hexagonal Hf(0001) on top of hexagonal MoTe<sub>2</sub>(0001) / r²SCAN+rVV10 (remark: this method failed a lab check: work of separation) / work of separation: 1.52 J m⁻²
cubic V<sub>3</sub>Ge(100) on top of delafossite PtCoO<sub>2</sub>(0001) / r²SCAN+rVV10 / work of separation: 6.35 J m⁻² / shortest film–substrate distance: 2.48 Å / junction contact potential: -1.06 eV
scheelite-type ZrGeO<sub>4</sub>(001) on top of trigonal La<sub>2</sub>O<sub>2</sub>S(0001) / r²SCAN+rVV10 / work of separation: 0.88 J m⁻² / shortest film–substrate distance: 1.96 Å / interface dipole: 1.10 eV
α-MoGe<sub>2</sub>(001) on top of tetragonal AlInP<sub>2</sub>(100) [zincblende (110)] / r²SCAN+rVV10 (remark: this method failed a lab check: work of separation) / work of separation: 1.86 J m⁻²
a-ZrO<sub>2</sub>/largely disordered HfLa interface, with 7 O/nm² at the interface / r2SCAN meta-GGA (remark: a learned potential made the glass) / separated-electrode WF: 2.818 eV
CaO(001) covered by TiN(001) / r²SCAN+rVV10 / vertical distance across the interface: 2.35 Å
a-Al<sub>2</sub>O<sub>3</sub>/Al<sub>3</sub>Zr interface / r²SCAN with HSE06 band edges (remark: a learned potential made the glass; doubtful) / hole injection barrier: 4.641 eV
Nb<sub>2</sub>C(01−11) covered by La(111) / r²SCAN+rVV10 / work of separation: 2.74 J m⁻² / work of adhesion (capped at twice the metal surface energy): 1.70 J m⁻² / Young's contact angle: 0 ° / vertical distance across the interface: 2.52 Å
R-3c AlF3(01-12) on Fm-3m PbSe(100) / r²SCAN+rVV10 / work of separation: 0.22 J m⁻² / shortest film–substrate distance: 2.87 Å / interface dipole: -0.19 eV
tetragonal TaMoN(001) on top of chalcopyrite CuInTe<sub>2</sub>(001) / r²SCAN+rVV10 (remark: this method failed a lab check: work of separation) / work of separation: 1.01 J m⁻²
interfacial In_Si in the abrupt model of SiO<sub>2</sub> on Si(001), impurity sheet density 1.69×10¹⁴ cm⁻² / HSE06 hybrid DFT (remark: an idealized interface; this method failed its lab check) / segregation energy from bulk Si: -0.11 eV
Pm-3m LaB6(111) on P-6m2 InSe(0001) / r²SCAN+rVV10 / shortest film–substrate distance: 3.05 Å / interface dipole: -0.45 eV
P-3m1 Ta2C(01-11) on C2/m TaSb2(20-1) / r²SCAN+rVV10 / work of separation: 2.41 J m⁻² / shortest film–substrate distance: 2.66 Å / junction contact potential: -0.31 eV
Pt<sub>3</sub>Pb/4H-SiC(000-1) stack / r²SCAN with HSE06 band edges (remark: this method failed its lab check) / electron injection barrier: 0.86 eV / hole injection barrier: 2.28 eV
cubic AlP(110) with a cubic GaP(110) overlayer / r²SCAN+rVV10 with HSE06 band edges / valence band offset (GaP relative to AlP): 0.68 eV [measured: the interface of AlP with GaP (zincblende): valence band offset 0.55 eV (GaP's edge is the higher)]
LaAlO<sub>3</sub>(10−14) covered by Pd(001) / r²SCAN+rVV10 (remark: this method failed a lab check: a work of adhesion's change between two substrates) / work of separation: 1.43 J m⁻² / work of adhesion (capped at twice the metal surface energy): 1.43 J m⁻² / Young's contact angle: 108 °
Ti<sub>2</sub>Pd/AlGaN<sub>2</sub>(0001) stack / r²SCAN with HSE06 band edges (remark: this method failed its lab check) / electron injection barrier: 0.45 eV / hole injection barrier: 3.74 eV
tetragonal AlInP<sub>2</sub>(112) [zincblende (110)] with a hexagonal MoSe<sub>2</sub>(0001) overlayer / r²SCAN+rVV10 with HSE06 band edges / valence band offset (MoSe<sub>2</sub> relative to AlInP<sub>2</sub>): 0.48 eV / conduction band offset (MoSe<sub>2</sub> relative to AlInP<sub>2</sub>): -0.31 eV
CrB-type TaB(010) on top of rhombohedral BaTiO<sub>3</sub>(11-20) / r²SCAN+rVV10 (remark: this method failed a lab check: work of separation) / work of separation: 2.74 J m⁻²
RhTe/6H-SiC(000-1) stack / r2SCAN meta-GGA / interfacial energy per unit area (γ<sub>int</sub>): 0.49 J m⁻²
trigonal Ag<sub>2</sub>F(01-11) on top of monoclinic V<sub>2</sub>O<sub>5</sub>(001) / r²SCAN+rVV10 / shortest film–substrate distance: 2.19 Å / interface dipole: -2.56 eV
tetragonal SrNb<sub>4</sub>O<sub>6</sub>(001) on top of rhombohedral InSe(0001) / r²SCAN+rVV10 (remark: this method failed a lab check: work of separation) / work of separation: 0.86 J m⁻²
a-Al<sub>2</sub>O<sub>3</sub>/largely disordered PbZn interface / r2SCAN meta-GGA (remark: a learned potential made the glass) / separated-electrode WF: 3.943 eV / unrelaxed work of separation: 0.524 J m⁻²
RhPb<sub>2</sub>/6H-SiC(000-1) stack / r²SCAN with HSE06 band edges (remark: this method failed its lab check) / electron injection barrier: 1.11 eV / hole injection barrier: 1.80 eV
Os(0001) on Ti-ended Ti5Si3(10−11) (Mn5Si3 structure) / r²SCAN+rVV10 (remark: this method failed its lab check) / work of separation: 4.91 J m⁻² / work of adhesion (capped at twice the metal surface energy): 4.91 J m⁻² / Young's contact angle: 70 °
IrSn on 4H-SiC(000-1) / r2SCAN meta-GGA / interfacial energy per unit area (γ<sub>int</sub>): 1.13 J m⁻²
antifluorite Rh<sub>2</sub>P(111) on top of trigonal PtSe<sub>2</sub>(0001) / r²SCAN+rVV10 / work of separation: 1.60 J m⁻² / shortest film–substrate distance: 2.43 Å / junction contact potential: -0.31 eV
rhombohedral MoS<sub>2</sub>(0001) on top of tetragonal ScVO<sub>4</sub>(101) / r²SCAN+rVV10 / work of separation: 0.40 J m⁻² / shortest film–substrate distance: 2.95 Å / interface dipole: -0.07 eV
Cl interstitial at the ZrSi<sub>2</sub>(010)/Si(001) interface, impurity sheet density 1.69×10¹⁴ cm⁻² / r2SCAN meta-GGA (remark: another sort of site lies lower; the contact is strongly strained; a lone dopant may differ; an idealized interface; this method failed its lab check) / relative solute energy in bulk ZrSi<sub>2</sub> (solute in bulk Si taken as zero): -1.60 eV
Os on amorphous HfO2 / r²SCAN with HSE06 band edges (remark: a learned potential made the glass; doubtful) / hole injection barrier: 3.468 eV
Au(111) on CuAlO2(01−12) (delafossite structure) / r²SCAN+rVV10 / vertical distance across the interface: 2.40 Å
Pm-3m ScPd3(100) on Pmc21 InGaN2(100) [wurtzite (11-20)] / r²SCAN+rVV10 (remark: this method failed a lab check: work of separation) / work of separation: 3.39 J m⁻²